{"formula": "FeSi-type MnSi", "case": "(0 0 1) slab, d_slab = 4.5 Å", "xc": "GGA-PBE", "magnetic moment per atom [μB/atom]": 1.11}